Calculated properties

| crystal | symmetry | case | theory | remark | result |
|---|---|---|---|---|---|
| gaseous Rh(CO)2⁺ | - | singlet, cation of: dicarbonylrhodium | PBE0-D3(BJ)//ωB97X-D3(BJ) | a ground state's spin is unsure | electronic energy of the triplet relative to the singlet 0.05 eV |
| a-Al₂O₃ with an OH site density of 7.2 sites/nm² | - | reaction C3H9OSi* + H2 → C3H10OSi + H* at a full inhibitor layer of chlorotrimethylsilane (bound by SiMe3Cl + H* → SiC3H9* + HCl; 2.7 per nm²), in-plane cell area 1.11 nm², pressure of the gas 10 Pa | transition-state theory on rev-vdW-DF2//r²SCAN+rVV10 | r2SCAN+rVV10 missed its lab check on layers' densities and losses; one patch of a glass that a learned potential made; the slab has a lower form | Arrhenius activation energy of the reaction from the adsorbed state (250 °C) 1.74 eV; log10 of the rate constant of the reaction from the adsorbed state in s⁻¹ (250 °C) -5.4; log10 of the reaction probability per collision (250 °C) -19.4 |
| reaction Ti(CH3CH(CH3)O)4(NH3)* → Ti(CH3CH(CH3)OH)(CH3CH(CH3)O)3(NH2)* on N/Ti-terminated TiN(100) | - | - | rev-vdW-DF2 | this method puts whole depositions too far uphill | reaction energy (each species adsorbed separately) 0.60 eV |
| wurtzite GaN with O on 12.5% of the anion sites and compensating vacancies on 4.17% of the cation sites | - | stress-free, Ga46N42O6 cell | PBEsol | not checked against measurements | longitudinal sound speed along c at open circuit 7.67 km/s |
| junction of face-centered cubic rhodium (111) with NiAl(110) in the CsCl structure | - | stacking listed from the bottom, 13:7 coincidence supercell, up to 0.8% strain, close-packed rows aligned | r2SCAN | an idealized interface | net Bader charge per area of the lower Rh -6.7 e/nm²; net Bader charge per area of the upper NiAl 6.7 e/nm² |
| alpha-quartz silica | - | (C(Si)–V(O)) defect complex, minimum-energy configuration at every charge state | HSE06 | not checked against measurements | transition level above valence band (-1/-2) 7.42 eV |
| gaseous PtO3 | - | name: platinum trioxide | binary-encounter-Bethe (BEB) theory on Hartree-Fock orbitals with an ωB97M-V threshold | not checked against measurements; its ionization threshold is unsure; Hartree-Fock's electronic state may differ from DFT's | total electron-impact ionization cross section at 12 eV 0.0318 Å²; total electron-impact ionization cross section at 15 eV 0.373 Å²; total electron-impact ionization cross section at 20 eV 1.55 Å²; total electron-impact ionization cross section at 30 eV 4.03 Å²; total electron-impact ionization cross section at 50 eV 6.57 Å²; total electron-impact ionization cross section at 70 eV 7.53 Å² |
| β-Si3N4 | P63/m | N on Si's site, net spin 1 μB at charge 0 and 0 μB at charge -1, in a metastable form at charge 0 | DD-r²SCAN + one-dimensional multiphonon theory with HSE06 coupling | from an extrapolated curve; other routes probably dominate; such values missed their lab check badly, and real capture can be far faster | direct multiphonon capture cross-section at 300 K (hole capture at charge -1) 5.9e-17 cm² |
| an isolated pair of neutral Cl and Bi atoms | - | lowest electronic state found, spin-unrestricted | scalar-relativistic r²SCAN | - | expectation value of S² (0.7 Å apart) 2.01; expectation value of S² (0.8 Å apart) 2.01; expectation value of S² (0.9 Å apart) 2.01; expectation value of S² (1 Å apart) 2.01; expectation value of S² (1.1 Å apart) 2.01; expectation value of S² (1.2 Å apart) 2.01 |
| AlH₂I_ads on molybdenum (110) | - | - | rev-vdW-DF2 | this method missed its lab check on binding energies; a bond is so stretched that an adsorbate may be little more than its pieces | harmonic free energy of adsorption at 10 Pa (200 °C) -2.46 eV; harmonic free energy of adsorption at 10 Pa (300 °C) -2.21 eV; harmonic free energy of adsorption at 10 Pa (400 °C) -1.96 eV |
| ZrCl₄ + Si₂H₆ → ZrHCl₃ + SiH₃SiH₂Cl ligand-exchange transition state in the gas phase | - | S = 0 pathway | ωB97X-D3(BJ) | - | Zr-H Mayer bond order (additional bond between the two reactants) 0.15; total Hirshfeld charge on the first reactant's atoms -0.06 e |
| gas-phase ligand exchange Ir(EtCp)(chd) + Al(CH3)3 → Ir(CH3)(chd) + Al(EtCp)(CH3)2 | - | chd: 1,3-cyclohexadiene | PW6B95-D3(BJ)//ωB97X-D3(BJ) | not checked against measurements | reaction enthalpy at 298 K 172.3 kJ/mol |
| cubic Laves phase CaPt₂ | - | r2SCAN-optimized geometry | LAK + Boltzmann transport with a constant relaxation time | the same calculation in r2SCAN missed its lab check on Hall coefficients for a constant mean free path; the mean Hall coefficient's sign depends on the scattering that is assumed | ordinary weak-field Hall coefficient at 295 K (negative if electron-like) 1.76 ×10⁻¹⁰ m³/C |
| w-aluminum nitride | - | Au(Al), minimum-energy configuration at every charge state | r2SCAN | not checked against measurements | lowest principal value of the elastic dipole (positive if it expands the crystal) (charge 0) 9.2 eV; middle principal value of the elastic dipole (positive if it expands the crystal) (charge 0) 11.1 eV; highest principal value of the elastic dipole (positive if it expands the crystal) (charge 0) 16.6 eV |
| reaction Si₃H₈(a) → SiH₃SiH₂SiH₂(a) + H(a) on RhSi(011) in the MnP structure with Si termination (axes b < a < c) | - | - | r²SCAN+rVV10//rev-vdW-DF2 | not checked against measurements | reaction energy (each species adsorbed separately) -1.24 eV |
| free-standing (111) slab of polar orthorhombic (Pca21) HfO₂ with 3 cation layers | - | polar along c, both faces bare | r²SCAN+rVV10 | this method missed its lab check | change from the bulk in the spacing between cation layers 1 and 2 (counted from the polarization's positive face) -0.1 %; change from the bulk in the spacing between cation layers 2 and 3 (counted from the polarization's positive face) 0.1 % |